{"formula": "Ba2Sr4Se3Te3", "sg": "C2/m", "xc": "PET-OMat-S (machine-learned potential)", "shear modulus (Hill average) [GPa]": 20.68, "Young's modulus (Hill average) [GPa]": 51.65, "highest zone-centre vibration of the computed cell [cm⁻¹]": 138.2, "energy of mixing from Ba2SeTe and Sr2SeTe in the R-3m structure [meV/atom]": 12.66, "Poisson's ratio (Hill average)": 0.249, "longitudinal speed of sound in a polycrystal [km/s]": 3.629}